Computed values

compound  system  theory  saddle-point distance R(Zn···P) of the bond formed in the reaction [Å]  saddle-point distance R(C···In) of the bond formed in the reaction [Å]  TS bond length of the scissile Zn-C bond [Å]
pristine (110) facet of InP  reaction Zn(C2H5)2(g) → ZnC2H5* + C2H5* (dissociative adsorption; ZnC2H5 goes to the P atom and C2H5 to the In atom) at two bonded surface atoms (bare In and bare P), cell area 1.47 nm²  r²SCAN+rVV10  2.49  2.41  2.19